Calculated properties

According to PBE0-D3(BJ)//ωB97X-D3(BJ), the gas-phase dissociative electron attachment e⁻ + B(OEt)2 → B(OEt)⁻ (as loosely held pieces) + OEt (remark: not checked against measurements; a structure keeps a stray imaginary mode) has a minimum energy thermochemically required for the reaction at 0 K of 2.83 eV.
At the r²SCAN on HSE06 geometries level, boron at the silicon position complexed with a carbon vacancy (B_{Si}–V_{C}) in 4H-silicon carbide (4H polytype, charge 0, spin 1/2, on the hexagonal site of C and the quasi-cubic site of Si, about Cs symmetry, nucleus: C with 4 Si at 1.88 to 1.89 Å, 4.83 Å from the atom with the most spin, mean of 2 alike) shows a N↑ − N↓ in the atom's Voronoi cell of 0.033 electrons.